DFT results

clean Cu(111) surface, surface Cu atom (bonded to 9 Cu, and to Al of the adsorbate; level with the adsorbate-free surface's top heavy atom; one of 2 alike) beside the adsorbed product of the step AlHMe2 → AlMe2* + H*, adsorbate coverage of 1.14 per nm²
functional: PBEsol ΔSCF on r2SCAN+rVV10 geometries
remark: its lab check passed, but had no case like this; the product may have lower forms
core-level Cu 2p3/2 binding energy (from the Fermi level, calibrated to one measured line): 932.69 eV
core-level Cu 2p3/2 binding-energy shift (relative to the substrate's own line): -0.12 eV